DFT results

According to r²SCAN molecular dynamics, the recoil ejection of GeCl from the surface of dimerized Si0.5Ge0.5(100) (2×1) with one Cl adsorbed on every dimer atom (kick 50° from the outward normal at a random open azimuth to the group GeCl as a whole, which has 2 Ge-Ge and 1 Ge-Si bonds to the surface and whose Ge lies 2.05 Å below the highest atom, 1.22 nm² cell at 0 K, one trajectory after a recoil of 8.153 eV) has a largest displacement in the slab (as the GeCl comes clear) of 1.12 Å.
According to r²SCAN molecular dynamics, the recoil ejection of AlF from the surface of F/Al(111) at a coverage of 3.6 atoms/nm² (single trajectory, E_recoil = 5.645 eV, AlF kicked collectively along the outward normal, 3 Al–Al + 2 Al–F bonds to the surface, Al depth 1.57 Å below the top atom, cell area 0.83 nm², 0 K) has a largest displacement in the slab (as the AlF comes clear) of 1.54 Å.